Calculated properties

* trigonal BaSrHgBi2 (No. 156): DFT-PBEsol volume per atom 36.4 Å³ per atom
* orthorhombic FeCoPt2 (No. 65): DFT-PBEsol volume per atom 13.2 Å³ per atom